First-principles data

Task: estimate the HSE06 ΔSCF on r2SCAN+rVV10 geometries result for a Cl atom (bonded to Mo, and to Si of the surface; one of 4 alike) of intact adsorbed MoCl5 on adsorbate-free Si(100) with buckled Si-Si dimers in a p(2×2) arrangement (adsorption density 0.85 nm⁻²) (remark: its lab check passed, but had no case like this; may be in another magnetic state; at best metastable, as a reacted form is lower; less sure, as electrons probably drifted into a level that the hole pulls down).
Answer: core-level Cl 2p3/2 binding energy (from the vacuum level of the adsorbate-free surface, calibrated to one measured line) 205.07 eV